First-principles data

formula; case; method; remark; core-level Y 3d5/2 binding energy (from the vacuum level of the adsorbate-free surface, calibrated to one measured line) [eV]
hydroxylated bixbyite Y2O3(111) surface with 3.1 bridging OH groups per nm²; "surface Y atom (bonded to 5 O, and to O of the adsorbate; 1.3 Å below the adsorbate-free surface's top heavy atom; one of 2 alike) beside the adsorbed product of the step O-H* + MoO2Cl2 → O-MoO2Cl* + HCl, 0.52 nm⁻² coverage"; HSE06 ΔSCF on r²SCAN+rVV10 geometries; "its lab check passed, but had no case like this; its calibration, in a metal, may not carry over; the product may have lower forms; less sure for a transition metal in a compound"; 160.22
hydroxylated α-cristobalite SiO2(101) (single silanols, 4.9 OH/nm²); Y atom (bonded to 15 C, and to O of the surface) of intact adsorbed YCp3, 0.61 nm⁻² coverage; r²SCAN ΔSCF on r²SCAN+rVV10 geometries; "its lab check passed, but had no case like this; its calibration, in a metal, may not carry over; less sure for a transition metal in a compound"; 162.14